Calculated properties

ordered Ge0.5Si0.5P [Cm], freestanding sheet, 1 layer thick by LDA -> E_vac − E_CBM 4.23 eV